First-principles data

[LDA] HgZn₃Te₄ (Cm) (remark: doubtful: it includes the strain energy of another functional's geometry): E_form = -0.31 eV atom⁻¹
[SCAN] Ba₂TiNbO₆ (P4/mmm): E_form = -3.37 eV atom⁻¹
[r²SCAN] LiFeMnO4 (Imma) (remark: doubtful: it includes the strain energy of another functional's geometry): E_form = -1.96 eV atom⁻¹
[r²SCAN] ZrMoN₂ (R-3m): E_form = -1.11 eV atom⁻¹
[GGA-PBEsol] GaBi (Pm-3m): E_form = 0.10 eV atom⁻¹
[optB88-vdW] bulk Janus 3R-MoSSe: E_form = -0.85 eV atom⁻¹
[PBE+D3(BJ)] TiS₂ (P-3m1): E_form = -1.41 eV atom⁻¹; vs measured: formation enthalpy = -407.1 kJ/mol (hexagonal, 298 K)
[PET-OMat-S (machine-learned potential)] YMnSi (P4/nmm): E_form = -0.61 eV atom⁻¹
[optB88-vdW] WMo₂N₃ (C2/m), C2/m chemical order, 50% hetero-pairs (remark: doubtful: it includes the strain energy of another functional's geometry): E_form = -0.53 eV atom⁻¹
[LAK] TiNiCuAl (P4mm) (remark: doubtful: it includes the strain energy of another functional's geometry): E_form = -0.33 eV atom⁻¹
[PET-OMAD-S (machine-learned potential)] Mg₄SSeTe₂ (I4/mmm): E_form = -1.05 eV atom⁻¹
[LDA] PbSi₅ (P-1): E_form = 0.21 eV atom⁻¹
[LDA] LaRu₃Si₂ (P6/mmm), initially P63/m (remark: doubtful: it includes the strain energy of another functional's geometry): E_form = -0.63 eV atom⁻¹
[GGA-PBE] In₅GaAs₆ (Pm): E_form = -0.25 eV atom⁻¹
[MACE-MPA-0 (machine-learned potential)] Ga5AlAs5P (P3m1): E_form = -0.38 eV atom⁻¹
[LDA] Al₂InGa₃N₃As₃ (P31m): E_form = -0.44 eV atom⁻¹
[r²SCAN] RuRhAl2 (P4/mmm) (remark: doubtful: it includes the strain energy of another functional's geometry): E_form = -0.96 eV atom⁻¹
[MACE-MPA-0 (machine-learned potential)] BaSrRuHfO6 (F-43m): E_form = -2.72 eV atom⁻¹
[LDA] monoclinic ZrO2 (P21/c): E_form = -3.90 eV atom⁻¹; vs measured: formation enthalpy = -1097.5 kJ/mol, or -3.7916 eV/atom (baddeleyite, 298 K)
[r²SCAN] Ge₄Se₃S (P-1) (remark: doubtful: it includes the strain energy of another functional's geometry): E_form = -0.20 eV atom⁻¹
[PET-OMat-S+D3(BJ) (machine-learned potential)] alpha-Mg₃Bi₂: E_form = -0.17 eV atom⁻¹; vs measured: formation enthalpy = -126.8 kJ/mol
[PET-OMAD-S (machine-learned potential)] Sn₂GeSi₇ (R3m): E_form = 0.10 eV atom⁻¹
[PBE+D3(BJ)] AuAlI₄ (R-3m): E_form = -0.43 eV atom⁻¹
[GGA-PBE] CeCo₂GeSi (I4mm): E_form = -0.67 eV atom⁻¹